Computed values

formula & case & method & remark & dissociation energy at 0 K [eV] \\
\hline
gas-phase release of a singly charged oxygen cation from ZrO(OH)⁺ to form Zr(OH) & - & ωB97M-V//ωB97X-D3(BJ) & not checked against measurements & 14.69 \\
the gas-phase dissociation AlMe(dmae)⁺ → AlMe⁺ + dmae & dmae: 2-dimethylaminoethoxo & ωB97M-V//ωB97X-D3(BJ) & not checked against measurements & 6.88 \\
gas-phase dissociation CCl3O⁺ (in loosely held pieces) → CCl3 + O⁺ & parent molecule: trichloromethoxy radical & ωB97M-V//ωB97X-D3(BJ) & not checked against measurements; unsure, as CCSD(T) disagrees & 9.29 \\
gas-phase fragmentation of WH⁺ to H⁺ and neutral W & - & ωB97M-V//ωB97X-D3(BJ) & not checked against measurements; includes a large, rough spin-orbit shift; a ground state's spin is unsure & 8.41 \\
gas-phase dissociation WOF4(OMe2)⁻ → WF4(OMe2)⁻ (as loosely held pieces) + O & - & ωB97M-V//ωB97X-D3(BJ) & not checked against measurements & 7.44 \\
the gas-phase dissociation Rh(hfac)(CO)2⁻ → Rh(CO)2⁻ + hfac & hfac: hexafluoroacetylacetonato & ωB97M-V//ωB97X-D3(BJ) & not checked against measurements & 4.31 \\
gas-phase dissociation BMe(OtBu)⁺ → BMe⁺ + OtBu & - & ωB97M-V//ωB97X-D3(BJ) & not checked against measurements & 8.30 \\
gas-phase dissociation WCpH2⁺ → WH2 + Cp⁺ & - & ωB97M-V//ωB97X-D3(BJ) & not checked against measurements & 5.78 \\
gas-phase dissociation HfCpH⁺ → HfH + Cp⁺ & - & ωB97M-V//ωB97X-D3(BJ) & not checked against measurements & 6.62 \\
the gas-phase dissociation SiMe2(OSiMe3)2⁺ → CH3Si(O)(CH3)OSi(CH3)3⁺ (rearranged) + SiMe3 & parent molecule: octamethyltrisiloxane & ωB97M-V//ωB97X-D3(BJ) & not checked against measurements & 2.78 \\
removal of one neutral chlorine atom from GeF$_{2}$Cl⁺ in vacuum to leave GeF$_{2}$⁺ & - & ωB97M-V//ωB97X-D3(BJ) & not checked against measurements & 3.68 \\
gas-phase dissociation Ga(MeCp)Me2⁻ → GaMe2 + MeCp⁻ & - & ωB97M-V//ωB97X-D3(BJ) & not checked against measurements & 1.36 \\
gas-phase dissociation CFCl3⁺ (in loosely held pieces) → CFCl2⁺ + Cl & - & ωB97M-V//ωB97X-D3(BJ) & not checked against measurements & 0.18 \\
gas-phase dissociation Ir(SiH3)(CO)⁺ (rearranged) → Ir(CO) + SiH3⁺ & - & ωB97M-V//ωB97X-D3(BJ) & not checked against measurements; includes a large, rough spin-orbit shift; unsure, as CCSD(T) disagrees & 3.34 \\
gas-phase release of a singly charged chlorine cation from SnCl$_{3}$(NSi$_{2}$H$_{6}$)⁺ to form SnCl$_{2}$(NSi$_{2}$H$_{6}$) & - & ωB97M-V//ωB97X-D3(BJ) & not checked against measurements; the ion is at best metastable & 7.28 \\
gas-phase dissociation Mn(MeCp)(CO)3⁺ → Mn(CO)3 + MeCp⁺ & - & ωB97M-V//ωB97X-D3(BJ) & not checked against measurements; the double hybrid and the other functionals disagree; a ground state's spin is unsure & 5.40 \\
removal of one neutral oxygen atom from HCOOH⁺ in vacuum to leave HOCH⁺ & parent molecule: formic acid & ωB97M-V//ωB97X-D3(BJ) & not checked against measurements & 5.24 \\
gas-phase dissociation Sn(OEt)⁺ → Sn⁺ + OEt & - & ωB97M-V//ωB97X-D3(BJ) & not checked against measurements; a structure keeps a stray imaginary mode & 3.76 \\
gas-phase release of a singly charged chlorine cation from ZrCl$_{4}$(OH$_{2}$)⁺ to form ZrCl$_{3}$(OH$_{2}$) & - & ωB97M-V//ωB97X-D3(BJ) & not checked against measurements & 7.53 \\
the gas-phase dissociation TaF4(OSiMe3)⁺ (rearranged) → TaF3(OSiMe3) + F⁺ & - & ωB97M-V//ωB97X-D3(BJ) & not checked against measurements & 13.92 \\
reaction Ge(NCO)$_{4}$⁺(g) → Ge(NCO)$_{3}$(g) + NCO⁺(g) & - & ωB97M-V//ωB97X-D3(BJ) & not checked against measurements & 4.85 \\
gas-phase dissociation Nb(NEt2)3⁻ → Nb(NEt2)2⁻ + NEt2 & - & ωB97M-V//ωB97X-D3(BJ) & not checked against measurements & 3.30 \\
gas-phase dissociation Ir(allyl)(CO)2⁻ → Ir(allyl)(CO)⁻ + CO & - & ωB97M-V//ωB97X-D3(BJ) & not checked against measurements & 1.84 \\
gas-phase dissociation HfEt(NMe2)2⁻ → Hf(NMe2)2 + C2H5⁻ & - & ωB97M-V//ωB97X-D3(BJ) & not checked against measurements; more diffuse functions might bind the anion more & 3.07 \\
gas-phase dissociation Ge(vinyl)2⁻ → Ge(vinyl)⁻ + C2H3 & - & ωB97M-V//ωB97X-D3(BJ) & not checked against measurements & 3.16 \\
gas-phase dissociation MoCpF⁺ → MoCp + F⁺ & - & ωB97M-V//ωB97X-D3(BJ) & not checked against measurements & 17.24 \\
reaction InCl(NH$_{2}$)$_{2}$⁺(g) → InCl(NH$_{2}$)(g) + NH$_{2}$⁺(g) & - & ωB97M-V//ωB97X-D3(BJ) & not checked against measurements & 5.21 \\
gas-phase dissociation InCl(OMe)⁻ → InCl + OCH3⁻ & - & ωB97M-V//ωB97X-D3(BJ) & not checked against measurements & 2.50 \\
gas-phase release of a singly charged chlorine cation from MoFCl⁺ to form MoF & - & ωB97M-V//ωB97X-D3(BJ) & not checked against measurements & 8.33 \\
removal of one neutral oxygen atom from WOCl$_{3}$⁺ in vacuum to leave WCl$_{3}$⁺ & - & ωB97M-V//ωB97X-D3(BJ) & not checked against measurements; a ground state's spin is unsure & 7.01 \\
gas-phase decomposition of the V(SiH$_{3}$)Cl$_{3}$⁻ anion to SiH$_{3}$⁻ and neutral VCl$_{3}$ & - & ωB97M-V//ωB97X-D3(BJ) & not checked against measurements & 3.59 \\
the gas-phase dissociation IrFCl2⁺ → IrCl2 + F⁺ & - & ωB97M-V//ωB97X-D3(BJ) & not checked against measurements; a ground state's spin is unsure & 10.62 \\